α-Al2O3 (surface orientation (0001), no adsorbates), ordered monolayer of the thiol C18H38S (R-SH → RS* + H*, R = octadecyl, H* on a surface anion), surface density 3.41 molecules per nm², 2 in each cell by rev-vdW-DF2 (remark: this kind of calculation missed its lab check) -> monolayer thickness (from the uncoated surface's top atom to the molecules', not counting H) 16.2 Å
bare Pt(111), ordered monolayer of the alcohol C12H26O (R-OH → RO* + ½ H2, R = dodecyl), 5 molecules per nm², 1 per cell by rev-vdW-DF2 (remark: this kind of calculation missed its lab check) -> monolayer thickness (from the uncoated surface's top atom to the molecules', not counting H) 14.5 Å
adsorbate-free TiN(100), ordered monolayer of the alkyne C8H6 (R-C≡CH → RCC* + ½ H2, R = phenyl), surface density 3.2 molecules per nm², 2 in each cell by rev-vdW-DF2 (remark: this kind of calculation missed its lab check) -> monolayer thickness (from the uncoated surface's top atom to the molecules', not counting H) 5.5 Å